crystal; symmetry; method; HSE06 coherence fraction κC/(κP + κC) at room temperature [%]; κL,max/κL,min at room temperature (HSE06, BTE); lattice thermal conductivity along the least conductive direction at room temperature (BTE, HSE06) [W/(m K)]; mode-averaged phonon linewidth normalized by frequency at room temperature with the HSE06 hybrid functional [%]; average κL at room temperature (HSE06, BTE) [W/(m K)]
Mg2ZnV2O8; #64; Boltzmann equation in the hybrid HSE06; 18; 1.18; 3.09; 2.9; 3.43
BaAgCuSiTe4; #9; Boltzmann equation in the hybrid HSE06; 20; 1.38; 0.58; 4.7; 0.70
TlBaLaSc2Se2S4; Cc; Boltzmann equation in the hybrid HSE06; 35; 1.95; 0.47; 3.6; 0.65